DFT results

| Compound | Case | Functional | Remark | Vertical level above valence band of Si0.5Ge0.5 (charge 0 to -1) [eV] | Relaxation energy after the vertical transition (charge 0 to -1) [eV] | Vertical level above valence band of Si0.5Ge0.5 (charge -1 to 0) [eV] | Relaxation energy after the vertical transition (charge -1 to 0) [eV] | Mass-weighted displacement ΔQ between the charge states (0/-1) [amu^½ Å] |
|---|---|---|---|---|---|---|---|---|
| near-interfacial silicon vacancy in a SiO2/Si0.5Ge0.5 heterostructure ((001) orientation, Si0.5Ge0.5 strained in plane to match silicon) | 0.6 Å deep in the a-SiO2 layer measured from interface 1, bonded to 1 Ge, 2 O and 1 Si | HSE06 | one site in one model; its rebonding leaves an atom further out short of a bond; not converged with the cell's size; this method missed its lab check | 0.32 | 0.27 | -0.13 | 0.18 | 3.2 |